(001) FeB-type titanium monosilicide surface (#62), 5.0 Å film by rev-vdW-DF2 → E_vac − EF 4.50 eV
4H-Ag (P63/mmc), (0001) surface, 4.7 Å film by PBEsol (remark: doubtful: the k-mesh, or the interpolation on it, may be too coarse) → E_vac − EF 4.67 eV; vs expt.: Ag (phase not stated): work function = 4.3 eV (in vacuum)
tungsten molybdenum telluride (WMoTe4) (#31), freestanding sheet, 2 layers by PBE+D3(BJ) → E_vac − EF 4.44 eV
PdNiSi2 (P21/m), (001) surface, 11.7 Å film by PBEsol → E_vac − EF 4.61 eV
TaNbSb2 (Imm2), (010) surface, 9.3 Å film by HSE06 (remark: doubtful: the step to a band edge, which was taken from another method's bands, may not hold here) → E_vac − EF 4.67 eV
hafnium tantalum molybdenum carbide (HfTa2Mo2C5) (#12), (110)-oriented surface, 11.9 Å film by r²SCAN+D3(BJ) → E_vac − EF 4.02 eV
cadmium oxide, slab cut parallel to the (001) plane, about 12 Å thick by PBEsol (remark: doubtful) → E_vac − EF 4.95 eV
Au2Al, (001) film, about 9 Å thick, with Hg for the outermost Au by r²SCAN+SOC → E_vac − EF 4.68 eV